Computed values

H$_{2}$F$_{3}$⁻ attack on cluster-modeled low-k organosilicate (Si(CH$_{3}$)$_{2}$(OH)-OSiH$_{3}$) in water with Si-O bond rupture, explicit solvation by 3 further H2O, 1 mol dm⁻³ etchant, by an associative mechanism / ωB97M-V/SMD//B3LYP-D4 (remark: this method missed its lab check) / largest free energy barrier at 25 °C measured from the reactants or any preceding minimum 73.5 kJ/mol / common logarithm of the transition-state theory (TST) rate per bond per second in 1 molar etchant at 25 °C -0.1 / log_10 of the per-bond second-order Eyring rate constant (M⁻¹ s⁻¹) at 25 °C in the dilute limit -0.1
Si–N bond cleavage in Si(NH$_{2}$)$_{3}$-NH$_{2}$ (silicon nitride cluster model) via acid hydrolysis with aqueous H$_{3}$O⁺, 2 additional explicit waters, etchant concentration 1 mol/L, associative mechanism, alternative to the lowest-energy path located / LC-ωPBE-D3(BJ)/SMD//B3LYP-D4 (remark: this method missed its lab check; ωB97M-V's Si-N barriers are far below those from measured etch rates) / largest free energy barrier at 25 °C measured from the reactants or any preceding minimum 39.0 kJ/mol
splitting of the silicon–chlorine bond of Si(SiH$_{3}$)$_{3}$–Cl (a cluster mimicking silicon etched with a halogen) by HF$_{2}$⁻ in water, explicit solvation by 6 further H2O, 1 mol dm⁻³ etchant, by an associative mechanism / LC-ωPBE-D3(BJ)/SMD//B3LYP-D4 (remark: this method missed its lab check; rough, as its top isn't a saddle) / largest free energy barrier at 25 °C measured from the reactants or any preceding minimum 44.2 kJ/mol / common logarithm of the transition-state theory (TST) rate per bond per second in 1 molar etchant at 25 °C 5.1
aqueous cleavage of the Si-Sb bond of Si(OH)3-SbH2 (a cluster model of antimony-doped silicon) by F⁻, explicit solvation by 3 further H2O, 1 mol dm⁻³ etchant, by an associative mechanism / r2SCAN-D4/SMD//B3LYP-D4 (remark: this method missed its lab check) / largest free energy barrier at 25 °C measured from the reactants or any preceding minimum 34.4 kJ/mol / common logarithm of the transition-state theory (TST) rate per bond per second in 1 molar etchant at 25 °C 6.8
HF-promoted aqueous-phase hydrolysis of the Si-O linkage in the SiF$_{3}$-OSi(OH)$_{3}$ cluster representing SiO$_{2}$, explicit solvation by 3 further H2O, 1 mol dm⁻³ etchant, by an associative mechanism / ωB97M-V/C-PCM//B3LYP-D4 (remark: this method missed its lab check; another of the molecules may react from a side branch more easily) / largest free energy barrier at 25 °C measured from the reactants or any preceding minimum 54.8 kJ/mol
aqueous cleavage of the Si-N bond of Si(SiH3)3-NHSiH3 (a cluster model of silicon-rich nitride) by F⁻, explicit solvation by 3 further H2O, 1 mol dm⁻³ etchant, by an associative mechanism / LC-ωPBE-D3(BJ)/SMD//B3LYP-D4 (remark: this method missed its lab check; the vibrations don't confirm a saddle; ωB97M-V's Si-N barriers are far below those from measured etch rates) / largest free energy barrier at 25 °C measured from the reactants or any preceding minimum 82.9 kJ/mol / common logarithm of the transition-state theory (TST) rate per bond per second in 1 molar etchant at 25 °C -1.7
splitting of Si(OH)$_{3}$-Si(SiH$_{3}$)$_{2}$GeH$_{3}$ (a cluster standing in for SiGe) at its Si-Si bond by HF in water, explicit solvation by 3 further H2O, 1 mol dm⁻³ etchant, by an associative mechanism / r2SCAN-D4/SMD//B3LYP-D4 (remark: this method missed its lab check) / largest free energy barrier at 25 °C measured from the reactants or any preceding minimum 45.5 kJ/mol / common logarithm of the transition-state theory (TST) rate per bond per second in 1 molar etchant at 25 °C 4.8
the aqueous cleavage of the Ge-Si bond of GeH(OH)2-SiH3 (a cluster model of SiGe) by acid hydrolysis with H3O⁺, 3 further explicit waters, etchant at 1 mol/L, dissociative path / ωB97M-V/SMD//B3LYP-D4 (remark: this method missed its lab check; probably too high, as the hydronium must stay beside the bond; ωB97M-V's barriers for Ge and SiGe are far above those from measured etch rates) / largest free energy barrier at 25 °C measured from the reactants or any preceding minimum 211.1 kJ/mol / common logarithm of the transition-state theory (TST) rate per bond per second in 1 molar etchant at 25 °C -24.2 / log_10 of the per-bond second-order Eyring rate constant (M⁻¹ s⁻¹) at 25 °C in the dilute limit -24.2
the aqueous cleavage of the Si-N bond of Si(CH3)(NH2)2-NHSiH3 (a cluster model of SiCN) by two HF, 3 further explicit waters, etchant at 1 mol/L, its parts already together, an alternative to the lowest path found, associative path / LC-ωPBE-D3(BJ)/SMD//B3LYP-D4 (remark: this method missed its lab check; ωB97M-V's Si-N barriers are far below those from measured etch rates) / largest free energy barrier at 25 °C measured from the reactants or any preceding minimum 47.1 kJ/mol
the aqueous oxidation of the Ge-H bond of GeH2(SiH3)-H (a cluster model of SiGe) by H2O2 with HF, 3 further explicit waters, etchant at 1 mol/L, its parts already together, one-step oxidation / PBE0-D3(BJ)/SMD//B3LYP-D4 (remark: this method missed its lab check; B3LYP-D4 and ωB97M-V disagree, so the saddle may be misplaced; ωB97M-V's barriers for Ge and SiGe are far above those from measured etch rates) / largest free energy barrier at 25 °C measured from the reactants or any preceding minimum 120.7 kJ/mol / log₁₀(k$_{TST}$/s⁻¹) per bond (25 °C, [preassociated etchant] = 1 M) -8.4
aq. H$_{2}$O$_{2}$ oxidation of SiH$_{2}$(GeH$_{3}$)-GeH$_{3}$ (Si-Ge bond, SiGe cluster model), +2 explicit H2O, 1 M etchant, 1-step oxidation, alternative to the lowest route found / ωB97M-V/SMD//B3LYP-D4 (remark: this method missed its lab check; ωB97M-V's barriers for Ge and SiGe are far above those from measured etch rates) / largest free energy barrier at 25 °C measured from the reactants or any preceding minimum 139.7 kJ/mol
reaction in water of the H$_{2}$PO$_{4}$⁻ anion with the silicon nitride model compound Si(NHSiH$_{3}$)$_{2}$(NH$_{2}$)-NH$_{2}$ to break the Si–N bond, 3 additional explicit waters, etchant concentration 1 mol/L, associative mechanism, alternative to the lowest-energy path located / PBE0-D3(BJ)/SMD//B3LYP-D4 (remark: this method missed its lab check; ωB97M-V's Si-N barriers are far below those from measured etch rates) / largest free energy barrier at 25 °C measured from the reactants or any preceding minimum 31.9 kJ/mol